DFT results

## Hf₂Nb₂VC₅ [No. 166], substitutional tantalum impurity at the niobium site (Ta_Nb), 1-in-8 replacement
r²SCAN results
remark: doubtful: the cells may differ in a second way, such as a distortion that only some of them made, so their differences needn't come from the stated change
substitution energy E_sub: -0.27 eV

## Y₈As₄PSe₃ [No. 166], neutral vacancy on the arsenic sublattice (V_As) (site 2 of 2), 32-atom cell, μ_i = μ_i(pure element)
PET-MAD-S 1.6 (machine-learned potential) results
formation enthalpy: 3.90 eV

## Sc₂InAl₃N₆ [No. 164], neutral interstitial nitrogen (Nᵢ), 48-atom supercell
SCAN results
calculated largest energy gap near the Fermi level: 1.126 eV
calculated HOMO-LUMO gap: 0.000 eV

## wolframite-type MgMoO₄, (110) slab, d_slab = 10.9 Å
r²SCAN results
VBM depth below vacuum: 7.72 eV

## Mg3Ga [Pmmn], neutral Ga vacancy, 32-atom cell, Ga-rich
DFT-LDA results
remark: doubtful: it includes the strain energy of another functional's geometry
formation enthalpy: 1.20 eV

## TiTe₂ [No. 186], substitutional bismuth impurity at the tellurium site (Bi_Te) (site 1 of 2), 1-in-16 replacement
HSE06+D3(BJ) results
substitution energy E_sub: 1.36 eV

## PbN₃Br [No. 62], (010) slab, d_slab = 4.2 Å
HSE results
CBM depth below vacuum: 3.00 eV

## SrCuBiS₃ [No. 11]
GGA-PBEsol results
remark: doubtful
hole effective mass m_h* harmonically averaged over directions: 1.338 m₀

## TiV₂Ir [No. 40], (110) slab, d_slab = 5.9 Å
HSE results
remark: doubtful: it includes the strain energy of another functional's geometry
surface formation energy: 3.17 J/m^2

## ordered MoS₀.₅Se₀.₅Te [No. 12]
r²SCAN results
calculated energy band gap: 0.48 eV

## SnZrNb₂S₈ [No. 156], substitutional aluminum impurity at the tin site (Al_Sn), 1-in-4 replacement
DFT-LDA results
DOS within ~0.4 eV of E_F: 0.425 states/eV per atom

## ordered CdS₀.₅Te₀.₅ [No. 156]
HSE results
unit-cell parameter a: 4.405 angstrom
lattice constant c: 21.56 angstrom